Computed values

LAK on r²SCAN geometries predicts that an O atom (bonded to 1 In, 1 Ga and 1 Zn at 1.80 to 2.06 Å) in a-InGaZnO4 (low density, 5.24 g/cc) (melt-quench model no. 4, without defects) (remark: such values missed their lab check; a learned potential made the glass) has a quadrupole coupling C_Q of ¹⁷O of 4.58 MHz.